With HSE06 hybrid DFT, we obtain for Mg on Hf's site in monoclinic HfO2 in P21/c (charge -1, spin 1/2, about C1 symmetry) (remark: this charge is never the stable one) a combined contribution of all hafnium atoms to the net spin magnetisation of -0.03 electrons, a combined contribution of all magnesium atoms to the net spin magnetisation of 0.00 electrons and a combined contribution of all oxygen atoms to the net spin magnetisation of 1.03 electrons.